Relaxed structures from a DFT study of interstitial O near the interface of amorphous HfO2 on amorphous InGa3Zn2O8

They can include metastable forms and reference structures, such as a clean host or a free molecule. Learned potentials proposed many of the starting structures, and made any amorphous part.

A periodic cell (Ga30Hf40In10O161Zn20), relaxed in r2SCAN:
261
Lattice="11 0 0 0 11 0 0 0 25.96" pbc="T T T"
O 6.225 8.447 0.007
Ga 0.86 4.851 0.139
O 7.906 1.859 0.393
O 0.649 1.399 0.469
Ga 1.784 9.398 0.551
O 4.324 0.014 0.68
O 4.489 5.769 0.742
O 10.268 5.866 0.933
O 0.394 8.184 0.881
O 3.407 8.479 0.902
Zn 4.804 1.917 0.989
O 7.771 10.004 1.216
In 9.859 2.542 1.254
O 1.809 5.537 1.634
O 7.166 5.866 1.679
Zn 7.059 7.993 1.738
In 9.825 9.791 1.8
Zn 7.302 0.757 1.915
Zn 5.659 4.62 2.05
O 1.085 10.402 1.971
Ga 4.49 9.782 2.093
Ga 1.452 1.309 2.19
O 3.179 2.061 2.206
Ga 0.504 6.795 2.248
O 6.095 2.697 2.253
In 3.455 6.787 2.449
O 8.952 7.79 2.36
O 9.374 0.859 2.484
O 0.625 3.079 2.475
Ga 8.864 5.682 2.549
O 8.909 3.798 2.638
Zn 2.624 3.874 2.735
O 5.228 8.096 2.853
O 5.814 0.038 3.033
O 1.72 7.868 3.138
O 4.218 4.953 3.395
O 3.372 10.197 3.502
Zn 7.484 2.971 3.604
O 10.578 5.869 3.568
Zn 4.105 1.056 3.71
Ga 1.529 9.67 3.742
Ga 0.153 4.146 3.954
O 10.313 9.632 3.972
O 1.18 0.766 4.098
O 8.152 6.069 4.318
In 10.089 0.795 4.52
In 9.053 7.965 4.51
O 1.892 4.357 4.6
Ga 6.743 10.622 4.556
Ga 5.419 7.86 4.718
O 7.076 8.857 4.752
O 3.482 6.955 4.886
O 8.037 0.928 4.98
O 10.251 2.982 5.057
O 6.635 3.545 5.174
Ga 3.48 5.101 5.19
O 3.683 2.003 5.273
Ga 7.213 5.199 5.588
O 1.624 9.332 5.603
O 5.857 6.41 5.737
O 5.851 0.27 6.017
In 1.916 1.255 6.034
Zn 5.055 2.913 6.203
Ga 2.768 8.054 6.16
O 4.582 8.703 6.38
O 9.744 7.91 6.47
O 10.817 0.331 6.571
Zn 0.018 9.327 6.692
Ga 7.463 1.138 6.789
Ga 10.444 3.403 6.827
O 4.061 4.54 6.864
Ga 4.742 10.387 7.153
O 1.059 2.658 7.328
O 7.942 5.206 7.305
O 10.541 5.156 7.301
O 3.031 0.023 7.41
Zn 5.666 7.246 7.427
O 6.307 2.336 7.602
O 9.086 2.319 7.586
Ga 9.127 6.629 7.637
O 2.041 7.436 7.727
O 8.307 10.766 7.803
Ga 9.928 0.629 8.22
O 7.413 7.658 8.233
Zn 0.942 5.878 8.284
In 7.69 3.613 8.691
O 0.394 9.818 8.67
O 5.779 10.409 8.655
Ga 4.202 4.668 8.795
O 4.555 6.659 8.896
Ga 7.453 9.424 8.869
Ga 2.195 10.335 8.909
Zn 1.777 2.657 9.03
Zn 5.466 1.545 9.203
O 3.773 2.864 9.157
O 10.213 6.905 9.222
Ga 2.863 7.391 9.464
O 6.007 4.618 9.608
O 2.381 5.46 9.606
O 3.469 9.181 9.574
O 1.952 0.775 9.978
O 9.92 1.007 10.049
Ga 10.726 8.688 10.024
O 7.188 2.044 10.091
O 8.952 9.331 10.137
In 6.328 6.638 10.199
O 8.875 4.158 10.449
O 6.432 8.822 10.493
O 1.352 7.835 10.607
Ga 9.566 5.868 10.685
Ga 4.879 9.896 10.671
O 4.853 0.719 10.812
O 1.138 3.142 10.766
Ga 8.314 0.92 11.015
Zn 0.499 0.439 11.152
In 3.312 1.995 11.219
O 8.156 6.853 11.189
Ga 1.852 4.802 11.421
Zn 7.222 3.462 11.551
O 3.549 4.02 11.698
O 10.984 5.322 11.692
Ga 7.96 8.796 11.693
O 5.069 6.684 11.868
O 0.089 9.595 11.857
In 10.268 3.139 12.014
O 7.691 10.669 12.207
O 4.517 9.369 12.381
O 8.343 2.093 12.503
Ga 4.742 5.061 12.53
Ga 1.142 8.031 12.497
O 10.958 1.281 12.816
O 2.115 6.312 12.823
O 2.785 0.913 12.915
O 6.257 4.141 12.977
Zn 5.69 8.06 13.184
O 1.28 3.709 13.33
O 10.591 7.398 13.405
O 7.594 8.233 13.383
Zn 10.361 10.392 13.46
Zn 3.451 10.207 13.627
O 9.703 4.188 13.807
Hf 0.248 5.508 13.875
Hf 7.403 0.793 14.073
Hf 1.542 1.921 14.092
O 2.107 8.607 14.058
O 4.306 5.226 14.379
Zn 8.923 7.43 14.525
O 5.714 2.015 14.682
Hf 3.181 6.907 14.705
O 8.914 10.659 14.719
Hf 5.755 4.005 15.038
O 4.918 7.928 14.959
O 0.54 10.798 15.034
O 6.114 10.599 15.246
O 8.448 2.12 15.325
O 1.665 5.65 15.365
O 3.014 2.414 15.48
O 3.296 10.555 15.522
O 7.345 5.043 15.602
O 10.078 5.932 15.617
O 0.365 2.206 15.734
Hf 9.151 4.058 15.813
Hf 9.933 0.835 16.083
Hf 4.593 0.97 16.088
O 7.948 7.855 16.141
Hf 1.558 9.448 16.141
Hf 6.166 8.843 16.403
O 2.702 7.659 16.593
O 10.996 8.091 16.684
O 5.401 3.938 17.021
Hf 1.825 2.977 17.131
O 10.968 4.109 17.059
Hf 0.697 6.197 17.081
O 5.487 7.168 17.544
O 10.133 10.362 17.465
O 5.944 1.198 17.577
O 8.45 4.249 17.727
Hf 9.135 8.473 17.714
Hf 6.86 5.605 17.792
O 9.518 1.819 17.854
O 3.492 1.855 17.868
O 4.94 9.701 17.895
O 7.496 9.688 17.86
O 2.143 10.069 17.887
O 2.196 4.8 18.005
Hf 3.691 8.062 18.421
O 1.043 1.759 18.532
O 8.251 6.824 18.661
Hf 5.266 2.822 18.78
Hf 10.072 3.627 18.897
O 10.765 5.739 18.906
O 1.661 7.483 18.966
Hf 10.079 0.4 19.216
Hf 6.403 10.925 19.171
Hf 2.677 0.478 19.294
O 6.113 4.723 19.424
O 10.135 8.41 19.513
O 3.846 6.427 19.649
O 6.912 2.068 19.761
Hf 1.789 5.591 19.913
O 4.625 0.92 19.965
O 3.265 9.405 20.076
O 8.364 10.779 20.065
O 0.773 10.774 20.166
O 0.743 3.869 20.328
O 8.889 4.518 20.285
O 9.877 2.054 20.416
O 4.173 3.434 20.412
Hf 9.475 6.492 20.441
Hf 0.971 8.753 20.489
O 6.122 9.718 20.86
O 2.362 1.568 21.114
Hf 7.575 3.275 21.221
Hf 4.737 5.318 21.167
O 0.418 6.766 21.256
O 8.013 7.624 21.278
Hf 0.556 2.238 21.516
O 2.667 5.582 21.736
Hf 8.075 9.569 21.71
Hf 4.372 9.044 21.86
O 10.295 9.368 21.876
Hf 4.188 2.006 21.981
O 6.629 4.911 21.973
O 5.255 7.169 22.009
O 2.286 8.432 22.123
O 6.205 2.168 22.473
O 9.147 5.756 22.521
O 4.268 10.967 22.522
O 8.717 2.78 22.819
O 4.232 3.964 22.89
Hf 7.212 6.67 22.958
O 0.517 3.417 23.122
Hf 1.636 6.76 23.059
O 0.413 0.9 23.221
O 8.668 10.658 23.341
O 7.067 8.722 23.388
Hf 10.643 10.105 23.667
Hf 9.698 4.303 23.772
O 3.165 1.71 23.998
O 0.404 8.209 23.997
O 4.219 8.934 24.019
Hf 7.084 2.232 24.323
O 3.076 6.352 24.412
O 0.283 5.775 24.471
O 5.764 5.976 24.469
Hf 3.955 10.878 24.565
O 6.091 0.342 24.688
Hf 1.269 2.113 24.684
O 7.974 4.045 24.823
Hf 4.122 4.477 24.769
O 8.382 6.795 24.773
Hf 7.502 9.924 25.046
O 1.93 10.394 24.992
O 8.544 1.03 25.282
O 5.401 3.025 25.397
O 2.307 3.801 25.45
Hf 10.178 7.352 25.364
Hf 4.604 7.464 25.352
O 9.591 9.402 25.401
O 10.63 3.494 25.522
Zn 7.23 5.509 25.782

A periodic cell (Ga30Hf40In10O161Zn20), relaxed in r2SCAN:
261
Lattice="11 0 0 0 11 0 0 0 25.96" pbc="T T T"
O 6.256 8.356 0.025
Ga 0.921 4.795 0.175
O 0.356 1.177 0.349
Ga 1.784 9.43 0.53
O 4.524 5.725 0.733
O 4.439 10.975 0.669
O 10.355 5.83 0.916
O 0.359 8.254 0.899
O 3.412 8.456 0.878
Zn 4.853 1.875 1.006
In 9.571 2.5 1.04
O 7.765 9.884 1.308
O 1.852 5.527 1.647
O 7.197 5.845 1.707
Zn 7.307 0.763 1.762
Zn 7.105 7.946 1.783
In 9.843 9.833 1.775
O 1.268 10.449 2.018
Zn 5.716 4.582 2.089
Ga 4.512 9.762 2.091
O 3.197 2.016 2.182
O 6.245 2.656 2.167
Ga 0.508 6.8 2.244
Ga 1.452 1.298 2.285
O 0.617 2.987 2.299
In 3.482 6.766 2.439
O 9.037 7.715 2.378
O 9.309 0.912 2.495
O 8.956 3.769 2.601
Ga 8.896 5.662 2.583
Zn 2.672 3.85 2.667
O 5.24 8.067 2.849
O 5.833 0.056 2.995
O 1.74 7.861 3.115
O 4.247 4.911 3.38
O 10.633 5.789 3.537
Zn 7.587 2.862 3.63
O 3.454 10.136 3.573
Zn 4.129 1.009 3.728
Ga 0.151 4.038 3.814
Ga 1.595 9.648 3.751
O 10.328 9.66 3.923
O 1.198 0.781 4.145
O 8.221 6.056 4.351
In 10.09 0.784 4.513
O 1.895 4.225 4.516
In 9.072 7.987 4.502
Ga 6.765 10.639 4.504
Ga 5.432 7.878 4.711
O 7.095 8.872 4.714
O 3.451 6.887 4.883
O 8.034 0.961 4.972
O 10.259 2.958 5.013
O 6.642 3.552 5.114
Ga 3.441 5.034 5.153
O 3.713 2 5.262
Ga 7.219 5.194 5.57
O 1.616 9.287 5.596
O 5.88 6.425 5.712
O 5.862 0.247 5.986
In 1.934 1.311 6.05
Ga 2.759 8.005 6.147
Zn 5.085 2.928 6.173
O 4.571 8.683 6.352
O 9.738 7.937 6.467
O 10.826 0.342 6.576
Zn 0.033 9.337 6.712
Ga 7.448 1.121 6.781
Ga 10.44 3.426 6.778
O 4.054 4.529 6.838
Ga 4.736 10.375 7.117
O 1.058 2.707 7.321
O 7.928 5.209 7.298
O 10.53 5.174 7.269
O 3.029 0.024 7.394
Zn 5.662 7.229 7.411
O 6.31 2.336 7.584
O 9.095 2.34 7.566
Ga 9.119 6.635 7.617
O 2.026 7.434 7.727
O 8.309 10.776 7.8
Ga 9.924 0.657 8.212
O 7.404 7.662 8.224
Zn 0.92 5.881 8.284
O 5.773 10.41 8.619
In 7.693 3.614 8.684
O 0.402 9.823 8.673
Ga 4.197 4.667 8.776
O 4.542 6.656 8.881
Ga 7.444 9.43 8.858
Ga 2.2 10.347 8.905
Zn 1.756 2.676 9.035
O 3.761 2.869 9.146
Zn 5.461 1.539 9.181
O 10.203 6.907 9.211
Ga 2.851 7.394 9.457
O 6.002 4.622 9.589
O 2.365 5.465 9.599
O 3.464 9.183 9.573
O 1.945 0.789 9.972
O 9.916 1.02 10.046
Ga 10.72 8.698 10.021
O 7.18 2.045 10.083
O 8.945 9.338 10.131
In 6.322 6.644 10.184
O 8.866 4.163 10.448
O 6.424 8.835 10.483
O 1.342 7.842 10.605
Ga 9.556 5.875 10.678
Ga 4.868 9.895 10.675
O 4.84 0.718 10.788
O 1.129 3.151 10.774
Ga 8.307 0.926 11.011
Zn 0.495 0.456 11.156
In 3.313 2.007 11.21
O 8.146 6.861 11.18
Ga 1.843 4.82 11.416
Zn 7.215 3.466 11.548
O 3.538 4.035 11.688
O 10.977 5.336 11.688
Ga 7.951 8.803 11.687
O 5.072 6.7 11.859
O 0.085 9.614 11.853
In 10.266 3.144 12.018
O 7.689 10.678 12.209
O 4.516 9.383 12.39
O 8.344 2.1 12.5
Ga 4.733 5.077 12.518
Ga 1.138 8.052 12.495
O 10.976 1.296 12.834
O 2.106 6.331 12.819
O 2.806 0.947 12.926
O 6.23 4.13 12.967
Zn 5.686 8.068 13.192
O 1.28 3.732 13.344
O 10.586 7.424 13.402
O 7.59 8.242 13.379
Zn 10.355 10.405 13.464
Zn 3.455 10.229 13.638
O 9.699 4.206 13.796
Hf 0.24 5.532 13.867
Hf 7.406 0.806 14.08
Hf 1.566 1.954 14.105
O 2.108 8.627 14.056
O 4.287 5.251 14.362
Zn 8.918 7.466 14.537
O 5.723 2.022 14.692
Hf 3.172 6.931 14.708
O 8.905 10.67 14.734
Hf 5.715 4.013 15.034
O 4.91 7.95 14.966
O 0.502 10.767 15.05
O 8.47 2.136 15.326
O 6.11 10.613 15.261
O 1.651 5.681 15.361
O 3.042 2.464 15.494
O 3.28 10.59 15.53
O 7.305 5.066 15.575
O 10.058 5.961 15.605
O 0.423 2.156 15.779
Hf 9.11 4.097 15.789
Hf 9.931 0.84 16.104
Hf 4.598 0.988 16.108
O 7.94 7.885 16.156
Hf 1.554 9.46 16.153
Hf 6.154 8.864 16.423
O 2.689 7.676 16.604
O 10.981 8.11 16.707
O 5.391 3.929 17.015
O 10.947 4.117 17.031
Hf 0.674 6.208 17.074
Hf 1.826 2.986 17.158
O 5.465 7.186 17.544
O 10.096 10.383 17.507
O 5.944 1.2 17.603
O 8.427 4.268 17.696
Hf 9.123 8.489 17.743
Hf 6.84 5.632 17.788
O 9.504 1.83 17.88
O 3.482 1.857 17.886
O 4.923 9.716 17.912
O 7.478 9.695 17.901
O 2.111 10.11 17.895
O 2.171 4.824 18.015
Hf 3.67 8.084 18.436
O 1.024 1.807 18.593
O 8.229 6.84 18.671
Hf 5.276 2.837 18.789
Hf 10.047 3.643 18.879
O 10.748 5.758 18.898
O 1.642 7.519 18.997
Hf 6.397 10.929 19.215
Hf 10.04 0.418 19.256
Hf 2.665 0.492 19.321
O 6.048 4.777 19.394
O 10.121 8.43 19.547
O 3.829 6.466 19.674
O 6.918 2.092 19.781
Hf 1.774 5.622 19.922
O 4.628 0.928 19.979
O 3.248 9.435 20.081
O 8.346 10.791 20.132
O 8.823 4.519 20.215
O 0.735 10.797 20.205
O 0.701 3.906 20.342
O 4.166 3.436 20.405
Hf 9.46 6.477 20.439
O 9.809 2.09 20.471
Hf 0.936 8.771 20.526
O 6.125 9.709 20.907
O 2.362 1.593 21.122
Hf 4.752 5.311 21.154
Hf 7.655 3.217 21.275
O 0.407 6.787 21.281
O 8.042 7.641 21.313
Hf 0.552 2.262 21.499
O 2.664 5.573 21.738
Hf 8.083 9.596 21.814
Hf 4.364 9.024 21.856
Hf 4.227 2.002 21.964
O 6.656 4.869 21.954
O 5.285 7.143 22.028
O 10.222 9.393 21.979
O 2.296 8.422 22.123
O 9.171 5.641 22.423
O 6.24 2.126 22.472
O 4.229 10.946 22.485
O 4.273 3.972 22.875
Hf 7.247 6.619 22.929
O 8.703 2.815 22.974
O 0.532 3.401 23.137
Hf 1.661 6.757 23.066
O 0.409 0.878 23.208
O 7.157 8.645 23.475
O 8.589 10.788 23.469
Hf 10.567 10.132 23.807
O 3.204 1.744 23.947
Hf 9.667 4.375 23.905
O 4.267 8.919 24.017
O 0.49 8.253 24.09
Hf 7.131 2.142 24.382
O 3.121 6.302 24.396
O 0.353 5.736 24.457
O 5.825 5.919 24.48
Hf 4.008 10.886 24.528
O 6.082 0.308 24.601
Hf 1.296 2.099 24.59
O 8.556 6.367 24.677
Hf 4.163 4.43 24.763
O 2.074 10.498 25.045
Hf 7.439 9.883 25.141
O 8.14 3.809 25.207
Hf 4.617 7.426 25.345
O 9.342 9.091 25.251
O 5.464 2.975 25.38
Hf 10.227 7.288 25.363
O 10.761 3.418 25.532
O 2.365 3.729 25.494
Zn 7.222 5.402 25.814
O 8.112 1.231 25.938
O 10.685 10.92 25.953

A periodic cell (Ga30Hf40In10O161Zn20, charge +1, net moment 1 μB), relaxed in r2SCAN:
261
Lattice="11 0 0 0 11 0 0 0 25.96" pbc="T T T"
Ga 0.952 4.909 0.122
O 6.291 8.334 0.051
O 0.941 1.488 0.501
Ga 1.794 9.362 0.573
O 4.528 5.739 0.745
O 4.311 10.991 0.66
O 0.411 8.148 0.852
O 3.44 8.454 0.895
Zn 4.801 1.886 0.981
O 10.276 5.869 0.976
In 10.031 2.587 1.302
O 7.676 10.063 1.266
O 1.844 5.534 1.652
O 7.197 5.801 1.687
Zn 7.031 7.881 1.803
In 9.78 9.799 1.802
Zn 7.297 0.851 1.868
O 1.05 10.395 1.954
O 6.335 2.592 2.071
Zn 5.713 4.567 2.093
Ga 4.506 9.782 2.092
Ga 1.576 1.284 2.237
O 3.294 2.066 2.28
Ga 0.522 6.787 2.25
O 8.926 7.821 2.342
O 9.339 0.907 2.435
Ga 8.908 5.641 2.542
In 3.487 6.774 2.451
O 0.712 3.063 2.567
O 8.955 3.763 2.632
Zn 2.665 3.869 2.775
O 5.245 8.093 2.859
O 5.79 0.045 3.046
O 1.735 7.87 3.114
O 4.283 4.929 3.397
O 3.347 10.187 3.47
Zn 7.587 2.894 3.647
O 10.601 5.873 3.59
Ga 1.511 9.657 3.731
Zn 4.131 0.995 3.798
O 10.284 9.654 3.95
Ga 0.217 4.171 4.017
O 1.197 0.742 4.1
O 8.159 6.059 4.287
In 10.104 0.807 4.508
In 9.059 7.955 4.505
Ga 6.766 10.626 4.534
O 1.951 4.402 4.629
Ga 5.431 7.875 4.73
O 7.094 8.862 4.742
O 8.041 0.971 4.944
O 3.506 6.966 4.86
O 10.269 2.991 5.067
O 6.584 3.561 5.084
Ga 3.553 5.122 5.207
O 3.674 1.98 5.316
Ga 7.214 5.185 5.556
O 1.613 9.312 5.585
O 5.868 6.408 5.723
O 5.877 0.261 6.005
In 1.907 1.221 6.064
Ga 2.777 8.054 6.149
Zn 5.06 2.903 6.213
O 4.594 8.701 6.371
O 9.755 7.897 6.455
O 10.823 0.323 6.552
Zn 0.024 9.313 6.703
Ga 7.484 1.125 6.79
Ga 10.447 3.394 6.849
O 4.11 4.548 6.873
Ga 4.761 10.383 7.15
O 1.057 2.639 7.344
O 7.951 5.186 7.269
O 10.549 5.151 7.302
Zn 5.679 7.222 7.426
O 3.038 10.988 7.41
O 6.331 2.338 7.582
O 9.091 2.302 7.583
Ga 9.13 6.619 7.627
O 2.055 7.44 7.718
O 8.335 10.746 7.776
Ga 9.95 0.612 8.223
O 7.426 7.647 8.223
Zn 0.944 5.889 8.287
O 5.807 10.419 8.638
In 7.701 3.615 8.69
O 0.397 9.836 8.664
Ga 4.218 4.669 8.809
O 4.567 6.657 8.897
Ga 7.465 9.417 8.859
Ga 2.21 10.329 8.928
Zn 1.79 2.662 9.04
O 3.789 2.862 9.149
Zn 5.484 1.541 9.192
O 10.218 6.912 9.21
Ga 2.874 7.392 9.46
O 6.023 4.621 9.612
O 2.387 5.466 9.601
O 3.49 9.178 9.579
O 1.967 0.776 9.985
O 9.931 1.011 10.049
Ga 10.728 8.701 10.022
O 7.197 2.047 10.085
O 8.955 9.34 10.129
In 6.339 6.642 10.206
O 8.88 4.165 10.442
O 6.44 8.825 10.484
O 1.358 7.853 10.594
Ga 9.573 5.877 10.676
Ga 4.891 9.894 10.685
O 4.867 0.715 10.801
O 1.144 3.146 10.77
Ga 8.321 0.924 11.012
Zn 0.511 0.459 11.163
In 3.337 2 11.216
O 8.168 6.864 11.186
Ga 1.857 4.81 11.421
Zn 7.227 3.467 11.553
O 3.559 4.031 11.678
O 10.992 5.334 11.681
Ga 7.965 8.804 11.689
O 0.093 9.612 11.848
O 5.078 6.698 11.87
In 10.275 3.142 12.007
O 7.699 10.675 12.207
O 4.532 9.379 12.395
O 8.354 2.098 12.498
Ga 4.746 5.072 12.521
Ga 1.15 8.051 12.488
O 10.982 1.297 12.835
O 2.117 6.332 12.813
O 2.813 0.938 12.924
O 6.247 4.134 12.978
Zn 5.699 8.064 13.198
O 1.295 3.739 13.328
O 10.596 7.424 13.393
O 7.6 8.243 13.38
Zn 10.358 10.398 13.458
Zn 3.46 10.221 13.632
O 9.708 4.202 13.789
Hf 0.244 5.532 13.858
Hf 7.412 0.802 14.074
Hf 1.574 1.96 14.088
O 2.116 8.623 14.054
O 4.288 5.239 14.362
Zn 8.93 7.465 14.528
O 5.731 2.019 14.684
Hf 3.177 6.921 14.699
O 8.908 10.667 14.729
Hf 5.716 4.008 15.035
O 4.913 7.94 14.968
O 0.501 10.752 15.046
O 8.477 2.135 15.321
O 6.112 10.609 15.263
O 1.655 5.672 15.354
O 3.058 2.472 15.473
O 3.285 10.585 15.525
O 7.301 5.064 15.59
O 10.059 5.964 15.596
O 0.438 2.146 15.764
Hf 9.11 4.099 15.778
Hf 9.938 0.836 16.092
Hf 4.595 0.987 16.085
O 7.944 7.886 16.143
Hf 1.56 9.451 16.137
Hf 6.158 8.851 16.415
O 2.693 7.662 16.598
O 10.987 8.108 16.701
O 5.391 3.927 17.024
O 10.95 4.112 17.011
Hf 1.834 2.992 17.129
Hf 0.68 6.208 17.062
O 5.474 7.164 17.544
O 10.089 10.376 17.497
O 5.92 1.186 17.602
O 8.437 4.253 17.697
Hf 9.124 8.483 17.727
Hf 6.841 5.606 17.791
O 9.507 1.821 17.871
O 3.471 1.852 17.866
O 4.928 9.688 17.93
O 7.473 9.683 17.897
O 2.122 10.1 17.884
O 2.171 4.818 18.006
Hf 3.678 8.059 18.424
O 1.021 1.822 18.568
O 8.238 6.825 18.657
Hf 5.246 2.825 18.783
Hf 10.069 3.629 18.857
O 10.757 5.746 18.888
O 1.646 7.5 18.982
Hf 10.027 0.407 19.244
Hf 6.366 10.909 19.19
Hf 2.622 0.501 19.292
O 6.076 4.731 19.42
O 10.119 8.42 19.54
O 3.829 6.433 19.658
O 6.883 2.062 19.775
Hf 1.771 5.604 19.912
O 4.577 0.921 19.988
O 3.228 9.398 20.086
O 8.322 10.78 20.102
O 8.847 4.516 20.211
O 0.736 10.777 20.154
O 0.695 3.901 20.346
O 4.115 3.438 20.383
Hf 9.467 6.477 20.418
O 9.802 2.08 20.457
Hf 0.959 8.765 20.494
O 6.105 9.711 20.916
O 2.293 1.591 21.135
Hf 4.726 5.301 21.149
Hf 7.631 3.249 21.202
O 0.4 6.794 21.266
O 8.027 7.619 21.287
Hf 0.492 2.292 21.541
O 2.646 5.596 21.744
Hf 8.069 9.57 21.748
Hf 4.135 1.98 21.938
Hf 4.346 9.021 21.853
O 10.231 9.465 21.917
O 6.621 4.853 21.965
O 5.27 7.142 22.014
O 2.266 8.452 22.161
O 6.174 2.135 22.435
O 9.141 5.649 22.445
O 4.197 10.942 22.515
O 8.642 2.8 22.908
O 4.225 3.944 22.856
Hf 7.236 6.597 22.913
O 0.415 3.467 23.146
Hf 1.612 6.777 23.057
O 0.398 0.921 23.251
O 8.561 10.718 23.409
O 7.18 8.604 23.466
Hf 10.558 10.163 23.725
Hf 9.619 4.343 23.9
O 3.152 1.709 23.984
O 0.292 8.227 23.974
O 4.306 8.922 24.028
Hf 6.991 2.16 24.244
O 3.101 6.363 24.396
O 0.316 5.81 24.501
O 5.803 5.919 24.469
Hf 3.876 10.851 24.551
O 6.053 0.321 24.67
Hf 1.291 2.182 24.669
Hf 4.156 4.474 24.724
O 8.496 6.391 24.714
O 1.914 10.301 24.979
O 8.037 3.732 25.122
Hf 7.408 9.85 25.08
O 5.405 2.971 25.347
Hf 4.622 7.425 25.349
O 2.365 3.85 25.412
Hf 10.149 7.335 25.375
O 9.457 9.323 25.448
O 9.542 1.1 25.619
O 10.731 3.553 25.575
O 8.202 0.936 25.677
Zn 7.201 5.332 25.801
